Simulation summary

CdSnAsSb in R3m, at the lattice parameters of ZnSnAsSb / DFT-PBEsol / DOS within ~0.2 eV of EF 0.078 states/eV per atom
MgZnS2 in Pmc21 / DFT-r2SCAN / formation energy per atom -1.3 eV atom⁻¹